- ScHf3N4 [Pm-3m], neutral N vacancy (next to 6 Hf), 32-atom cell: DFT-HSE06 DOS within ~0.4 eV of EF 0.234 states/eV per atom
- MoAl12 [Im-3], neutral Al interstitial, 52-atom cell: SCAN+rVV10 (remark: doubtful) DOS within ~0.4 eV of EF 0.304 states/eV per atom
- SrAu2Zn2 [I4/mmm]: PBEsol+SOC DOS within ~0.4 eV of EF 0.410 states/eV per atom
- tetragonal Mg2WRh3 [P4/mmm], neutral O interstitial defect, 24 atoms per supercell: DFT-HSE06 DOS within ~0.4 eV of EF 0.422 states/eV per atom
- orthorhombic HfZr2Ti5N4 [Pmm2], P-on-N substitution (next to 1 Hf and 5 Ti), 1/12 substitution: DFT-HSE06 DOS within ~0.4 eV of EF 0.349 states/eV per atom
- cubic V6MnIn [Pm-3], Ti-on-Mn substitution, 1/4 substitution: DFT-HSE06 DOS within ~0.4 eV of EF 0.767 states/eV per atom
- triclinic Nb5Mo5Si6 [P1], neutral N interstitial defect, 32 atoms per supercell: BEEF-vdW DOS within ~0.4 eV of EF 0.599 states/eV per atom
- TiCoNi4Al4 [P1], neutral Ni vacancy (next to 6 Al and 2 Ti), 30-atom cell: DFT-r2SCAN DOS within ~0.4 eV of EF 0.540 states/eV per atom